Computed values

When SrCa2(TeO3)3 (#4) is calculated with r2SCAN, the E_hull is 6 meV per atom, the atomisation energy per atom is 4.68 eV/atom, the ρ is 4.33 g/cm³ and the formation energy per atom including spin-orbit coupling is -2.109 eV/atom. We ran r2SCAN on BaSrAu4 (#71) and found that its imaginary dielectric function ε_2 (interband only) at 0.5 eV is 37, its imaginary dielectric function ε_2 (interband only) at 0.75 eV is 17, its imaginary dielectric function ε_2 (interband only) at 1 eV is 8.7, its imaginary dielectric function ε_2 (interband only) at 1.25 eV is 6.0, its imaginary dielectric function ε_2 (interband only) at 1.5 eV is 8.5 and its imaginary dielectric function ε_2 (interband only) at 2 eV is 14. When LuWO4 (#88) is calculated with r²SCAN+U, the m_e* is 6.20 mₑ. We ran r²SCAN+rVV10 on KVBr2F4 (#12) and found that its m_e* is 6.00 mₑ. We ran r²SCAN+U shifted to the HSE06 gap on BaVO3 (#1) and found that its real part of the refractive index at 589 nm with the electric field 10° off the a axis is 2.25, its refractive index at 589 nm at 40° to the c axis is 2.59 and its refractive index n at 43° from [010] (λ = 589 nm) is 2.91. We ran r2SCAN on Zr4AuInN2 (#187) and found that its unscreened Drude plasma energy is 3.44 eV, its minimum unscreened plasma energy over polarizations is 2.26 eV, its first (lowest) plasmon energy is 14.57 eV, its localised surface plasmon Q factor (−ε_1/ε_2) for 633 nm light is 0.18, its total solar absorptance of an opaque surface is 44 % and its visible transmittance T_vis at a film thickness of 10 nm is 29 %. We ran r2SCAN on Sr3Cu3(PO4)4 (P21/c) and found that its calculated E_gap is 1.35 eV. When Sc2W3Si4 (#62) is calculated with r2SCAN, the bulk modulus K is 193 GPa. We ran r²SCAN+rVV10 on HgSe (#59) and found that its imaginary dielectric function ε_2 (interband only) at 0.5 eV is 2.4, its imaginary dielectric function ε_2 (interband only) at 0.75 eV is 2.7, its imaginary dielectric function ε_2 (interband only) at 1 eV is 2.9, its imaginary dielectric function ε_2 (interband only) at 1.25 eV is 3.3, its imaginary dielectric function ε_2 (interband only) at 1.5 eV is 4.3 and its imaginary dielectric function ε_2 (interband only) at 2 eV is 9.7. We ran r²SCAN+U+rVV10 on CrSbI6 (C2) and found that its E_hull is 19 meV per atom, its ρ is 5.08 g/cm³ and its formation energy per atom including spin-orbit coupling is -0.434 eV/atom. We ran r2SCAN on 119Sn Mössbauer spectroscopy of Ni3Sn4 (#166) and found that its average isomer shift relative to CaSnO3 or SnO2 is 1.90 mm/s. When RbPbSmBr6 (#163) is calculated with r²SCAN+rVV10, the shortest Sm–Br distance is 2.86 Å, the shortest Pb–Br distance is 3.02 Å and the shortest Rb–Br distance is 3.38 Å.